Simulation summary

compound  symmetry  system  method  a_iso(¹⁴N) [MHz]  dipolar hyperfine coupling T of ¹⁴N (A∥ = A_iso + 2T) [MHz]  ¹⁴N nuclear quadrupole coupling constant [MHz]  nuclear quadrupole coupling asymmetry η  Voronoi spin population of the atom [electrons]  spin-up minus spin-down s occupation in the atom's PAW sphere [electrons]
BN  F-43m  Si on B's site next to a vacancy of B, charge -1, spin 1/2, about Cs symmetry, nucleus: N with 3 B at 1.52 Å, with the most spin  HSE06  55.8  38.0  2.92  0.01  0.713  0.029